[ωB97M-V/SMD//B3LYP-D4] the aqueous cleavage of the Si-N bond of Si(NH2)2F-NHSiH3 (a cluster model of silicon nitride) by HF with acetic acid, 3 further explicit waters, etchant at 1 mol/L, its parts already together, associative path (remark: this method missed its lab check; probably overstates the barrier, as another protonated group would leave first; ωB97M-V's Si-N barriers are far below those from measured etch rates): Gibbs energy barrier at 25 °C (largest rise from the reactants or any minimum reached first, even off the path) = 50.5 kJ/mol, log10 of the Eyring rate per bond in s⁻¹ (25 °C, 1 mol/L of preassociated etchant) = 4.0
[r2SCAN] F occupying the oxygen site in amorphous 5:1:6 In-Ga-Zn oxide, avg. over sites (remark: a learned potential made the glass; not checked against measurements; the sites that gave a value needn't be typical): reaction energy of filling the O vacancy (negative if favourable) (from ½F2, charge +2 when empty and +1 when filled, Fermi level at the conduction band minimum) = -4.15 eV
[HSE06 on r2SCAN geometries] a-In-Zn-O (cation ratio In:Zn = 1:3), In atom (neighbours O at 2.12, 2.12, 2.15 and 2.36 Å; nearest metal Zn at 2.91 Å; 1.93 Å from the defect) with the most spin in its sphere at an O vacancy (charge +1; the missing O was bonded to 1 In and 3 Zn; nearest metals In at 1.9 Å, Zn at 2.0 Å, Zn at 2.1 Å, Zn at 2.3 Å and Zn at 3.4 Å) (remark: not checked against measurements; a learned potential made the glass; it may ionize in a larger cell; this method's Ga and In couplings were 30 to 70% too small in two measured radicals; the isotropic part lacks core polarization; this form is never the stable one in HSE06): isotropic ¹¹⁵In hyperfine coupling = 3441 MHz, principal ¹¹⁵In hyperfine value (smallest in size) = 3358 MHz, principal ¹¹⁵In hyperfine value (middle in size) = 3362 MHz, principal ¹¹⁵In hyperfine value (largest in size) = 3603 MHz
[B2GP-PLYP-D3(BJ)//ωB97X-D3(BJ)] the gas-phase dissociation SnH2(OH)2 → SnH2(OH) + OH (remark: not checked against measurements): bond dissociation energy at 0 K = 3.94 eV
[ωB97M-V//r2SCAN+rVV10] hydrogen-terminated Ge(001)-2×1 surface, reaction SiHSiH3(g) + H* → SiH2(SiH3)* (insertion in a surface bond) at a surface Ge atom, 2.56 nm² supercell (remark: not checked against measurements; a structure isn't fully relaxed): reaction energy (from the separated reactants to the product) = -2.93 eV
[r2SCAN molecular dynamics] clean Si(100) (p(2×2), buckled dimers), one impact of a neutral 50 eV Ar atom, 0° off normal, aimed 0.1 Å from the uppermost Si, initial line of flight 0.10 Å from top Si and 1.82 Å from Si at depth 1.4 Å, T_sub = 0 K, depth w.r.t. the uppermost host atom (+ below, − above) (remark: one trajectory, not a mean): kinetic energy of the slab (at 33.1 fs) = 43.82 eV, kinetic energy of the slab (at 65.4 fs) = 34.11 eV, kinetic energy of the slab (at 148.3 fs) = 8.70 eV, kinetic energy of the slab (at 226.3 fs) = 7.05 eV, kinetic energy of the slab (at 283.3 fs) = 7.43 eV, kinetic energy of the slab (at 337.3 fs) = 5.76 eV
[B2GP-PLYP-D3(BJ)//ωB97X-D3(BJ)] the gas-phase ion-pair formation e⁻ + C2F3I → CFICF⁺ (rearranged) + F⁻ + e⁻, parent molecule: trifluoroiodoethylene (remark: not checked against measurements): thermochemical threshold energy at 0 K = 10.90 eV
[r2SCAN+rVV10] bare Ir(111), W atom (in C4O4W; bonded to 4 C, and to 3 Ir of the surface) of reacted W(CO)6 (split into C4O4W (on Ir) and 2 × CO (on Ir)), coverage 0.98 per nm² (remark: other products may be lower): shortest bond length W-C = 1.98 Å, longest bond length W-C = 2.21 Å, shortest bond length W-Ir (to the surface) = 2.66 Å, longest bond length W-Ir (to the surface) = 2.70 Å, height above the adsorbate-free surface's top heavy atom = 2.2 Å
[PBEsol ΔSCF on r2SCAN+rVV10 geometries] amorphous SiO2 with a surface Si-CH3 density of 4.1 nm⁻², C atom (in a molecule with no bond to the surface; bonded to 2 O and C) of intact adsorbed CF3COOH, adsorbed at a surface density of 0.69 × 10¹⁴ per cm² (remark: not checked against measurements; one small patch, and a learned potential made the glass; less sure, as electrons probably drifted into a level that the hole pulls down): core-level C 1s binding-energy shift (relative to C bonded to 2 O and C in gaseous CF3COOH) = -1.70 eV
[HSE06] GeO2 on (110)-oriented Ge, Ge atom (bonded to 1 H at 1.51 Å and 3 O at 1.74 to 1.77 Å; 2.0 Å into the amorphous GeO2 from the interface) in a stack (remark: one small model of the interface): intrinsic-atomic-orbital (IAO) charge of Ge (ground state) = 1.36 e
[CCSD(T)//ωB97X-D3(BJ)] gas-phase dissociative electron attachment e⁻ + ZrF2(NMe2) → ZrF(NMe2) + F⁻ (remark: not checked against measurements; a ground state's spin is unsure): thermochemical threshold energy at 0 K = 3.74 eV
[r2SCAN-D4//ωB97X-D3(BJ)] product complex of the gas-phase ligand exchange Ti(CH3CH(CH3)O)4 + AlH3 → TiH(CH3CH(CH3)O)3 + AlH2(CH3CH(CH3)O), spin multiplicity 1 (remark: not checked against measurements): enthalpy at 298 K relative to the separated reactants = -167.4 kJ/mol
[r2SCAN+rVV10] a shorted capacitor of polar (Pca21) Hf0.5Zr0.5O2 (001) between Si-ended WSi2(001) electrodes, 8 cation planes thick, ordered alloy, tetragonal WSi2 strained to fit the film, abrupt single-domain model, polarization counted from cubic fluorite, planes counted from the interface that the polarization points away from (remark: not checked against measurements): density of states at the Fermi level in cation plane 7 = 0.0065 per eV per cation, density of states at the Fermi level in cation plane 8 = 0.081 per eV per cation
[rev-vdW-DF2] Mo((CH3)3CNH)(NH3) adsorbed on Mo/N-terminated β-Mo2N(001): shortest bond from adsorbate Mo to surface Mo = 2.28 Å, shortest bond from adsorbate N to surface Mo = 2.18 Å, longest C-C bond length within the adsorbate = 1.54 Å, longest Mo-N bond length within the adsorbate = 2.25 Å, C-N bond length within the adsorbate = 1.50 Å
[r2SCAN] amorphous In2O3, O atom (bonded to 4 In; 3.61 Å from the defect) at an O vacancy (charge +2; the missing O was bonded to 4 In; nearest metals In at 2.2 Å, In at 2.3 Å, In at 2.3 Å, In at 2.7 Å and In at 3.6 Å) (remark: such values missed their lab check; a learned potential made the glass; includes a lasting rearrangement of the glass): quadrupole coupling C_Q of ¹⁷O = 2.01 MHz, field-gradient asymmetry η = 0.88
[LAK + defect scattering theory] Nb [Im-3m], Mg on Nb's site: residual resistivity in the dilute limit = 4.76 μΩ cm per at.%
[LAK on r2SCAN geometries] a-In–Ga–Zn–O with cation ratio In:Ga:Zn = 1:3:6, O atom (neighbours Zn at 1.93 Å (which has 4 O), Zn at 1.95 Å (4 O), Zn at 2.01 Å (5 O), In at 2.45 Å (4 O); 3.71 Å from the defect) at an O vacancy holding one H (charge -1; as H on metal; the missing O was bonded to 1 In, 1 Ga and 2 Zn; nearest metals Ga at 1.9 Å, Zn at 2.0 Å, Zn at 2.3 Å, In at 2.9 Å and Zn at 3.5 Å) (remark: such values missed their lab check; a learned potential made the glass; it may ionize in a larger cell; metals trap two of the electrons, and in HSE06 such forms are almost never as stable as charge +1): quadrupole coupling C_Q of ¹⁷O = -2.65 MHz, field-gradient asymmetry η = 0.53
[ωB97M-V/C-PCM//B3LYP-D4] H2SO4 attack on a Ge(OH)3-OSiH3 cluster representing oxidized SiGe with Ge–O bond rupture in aqueous medium, 3 extra explicit H2O, [preassociated etchant] = 1 M, associative mechanism (remark: this method missed its lab check): Gibbs energy barrier at 25 °C (largest rise from the reactants or any minimum reached first) = 38.7 kJ/mol, log10 of the Eyring rate per bond in s⁻¹ (25 °C, 1 mol/L of preassociated etchant) = 6.0
[ωB97M-V//r2SCAN+rVV10] beta-Si3N4 (0001) with 6.0 OH and 6.0 NH groups per nm², reaction O-H* + Ru(cymene)(chd) → O-Ru(chd)(cymene·H)* (Ru(cymene)(chd) = (1,3-cyclohexadiene)(p-cymene)ruthenium), surface cell area 1.50 nm² (remark: r2SCAN+rVV10 missed its lab check on barriers; a lower path may exist; the saddle may be that of another motion; the slab has a lower form): activation barrier (from the adsorbed state) = 1.99 eV, transition-state energy (relative to the separated reactants) = 0.97 eV
[r2SCAN+rVV10 on r2SCAN geometries] Mg atom dissolved interstitially in amorphous LaAlO3, q = +2, mean over supercells (remark: not checked against measurements; a learned potential made the glass; a lower path may be missing): barrier to migrate 10 Å from its lowest site = 2.86 eV
[ωB97M-V//r2SCAN+rVV10] pristine monoclinic HfO2(001), etch step CHF3(g) → CHF2 (on 1 Hf and 1 O) + F (on 2 Hf) (CHF3 breaking its C-F bond), 1.06 nm² supercell (remark: not checked against measurements; the surface is metastable, as it has a lower form): adsorption energy before reaction (negative if bound) = -0.67 eV, reaction energy (from the separated reactants to the product) = -3.29 eV
[HSE06] wurtzite gallium nitride [P6_3mc], W(i), charge +3, spin 1/2, about Cs symmetry, nucleus: W with 5 N at 1.97 to 2.49 Å and 1 Ga at 2.40 Å, part of the defect and with the most spin (remark: transition-metal guests' couplings missed their lab check; the orbital term is left out, and may be large; the isotropic part lacks core polarization; in a test radical the isotropic part was over 25% off the all-electron value): axial ¹⁸³W hyperfine coupling b (A∥ = a + 2b) = -29.4 MHz
[PBE0-D3(BJ)//ωB97X-D3(BJ)] dissociative electron ionisation of an isolated OsO molecule into Os⁺, neutral O and 2 outgoing electrons (remark: not checked against measurements; a ground state's spin is unsure; lacks the spin-orbit correction): thermochemical threshold energy at 0 K = 13.17 eV
[rev-vdW-DF2] parallel bilayer of H-MoTe2 midway between AbA BcB and AbA CaC stacking, stacking notation starts at the bottom, capitals mark anions (remark: not checked against measurements; sensitive to the choice of valence shells): energy relative to AbA BcB stacking = 22.48 meV per unit cell, interlayer spacing between the facing atomic planes = 3.591 Å
[binary-encounter-Bethe (BEB) theory on Hartree-Fock orbitals with an ωB97M-V threshold] gaseous SiH3F, name: fluorosilane: peak total electron-impact ionization cross section = 4.87 Å²
[r2SCAN + Boltzmann transport] ScNi2Si2 [I4/mmm] (remark: this method missed its lab check): phonon-limited resistivity at 673 K (along a) = 48.8 μΩ cm, phonon-limited resistivity at 673 K (along c) = 26.0 μΩ cm, phonon-limited resistivity at 673 K (averaged over directions) = 37.8 μΩ cm
[HSE06 on r2SCAN+rVV10 geometries] HfO2:La (Pca2₁, 6.25% cation-site substitution, 1.56% of O sites vacant for charge balance), (001) epitaxial film, -2% biaxial strain, alloy modeled by one Hf30La2O63 SQS (remark: not checked against measurements): theoretical band gap (counting any defect levels) = 5.1 eV
[r2SCAN] B-Nb2O5 [C2/c], Y on Nb's site (remark: this charge state isn't settled): distance from the Y atom to its nearest neighbour, O (charge 0) = 2.15 Å, displacement of the Y atom from the lattice site (charge 0) = 0.06 Å, distance from the Y atom to its nearest neighbour, O (charge -2) = 2.11 Å, displacement of the Y atom from the lattice site (charge -2) = 0.08 Å
[r2SCAN] Cu [Fm-3m], in uniaxial strain normal to (111), lateral lattice held (remark: past the first instability in r2SCAN): lowest phonon frequency (over a small supercell's wavevectors without the translations, negative if imaginary, at 15.8% tensile strain) = 1.02 THz, lowest phonon frequency (over a small supercell's wavevectors without the translations, negative if imaginary, at 16.5% tensile strain) = 0.80 THz
[optB88-vdW//rev-vdW-DF2] the reaction CCHCHCHCC* → CCCHCHCC* + H* on Mo(321) (remark: not checked against measurements): reaction energy (each species adsorbed separately) = -0.16 eV
[r2SCAN] N on O's site in amorphous In-Ga-Zn oxide (In:Ga:Zn = 1:2:1), charge +1, as N bonded to an O, with O bonded to Ga at 1.94 Å, In at 2.22 Å, and N bonded to Zn at 2.03 Å, Ga at 2.10 Å, In at 2.28 Å, In at 2.32 Å (remark: a learned potential made the glass; the holes would rather be in the valence band): O-N bond length = 1.582 Å, highest harmonic wavenumber of the defect's atoms, with the host held = 705 cm-1, Bader charge of that O = -0.92 e, Bader charge of that N = -0.96 e
[ωB97M-V//ωB97X-D3(BJ)] gas-phase dissociation ZnMeF⁻ → ZnMe⁻ + F (remark: not checked against measurements; the ion is at best metastable; a dipole-bound anion wouldn't show in this basis): dissociation energy at 0 K = 4.66 eV